First-principles data

According to r²SCAN, chemically disordered fcc Au0.5Pd0.5 has a mean Bader charge of Au of -0.05 e and a mean Bader charge of Pd of 0.05 e.